Calculated properties

[r²SCAN+U] Na3InSnVO6 [C2, monoclinic]: largest atomic moment = 2.27 μB, magnetisation = 0.00 T, lead of parallel spins over the best other order = -6 meV per magnetic atom
[LAK] Ba4SiP4 [P-43n, cubic]: theoretical least direct gap = 1.54 eV, theoretical band gap with spin-orbit coupling = 1.52 eV
[r²SCAN+rVV10] BrF3 [Cmc21, orthorhombic]: shear modulus = 10 GPa, Young's modulus = 26 GPa
[r²SCAN+DMFT at 600 K with a fixed double counting, paramagnetic] Co6ZnAl [P4/mmm], double counting: fixed, bands: r2scan, kelvin: 600: paramagnet's gap by DMFT = 0.0 eV, paramagnet's largest lasting local moment along one axis by DMFT = 1.17 μB, largest instantaneous local moment along one axis by DMFT = 1.69 μB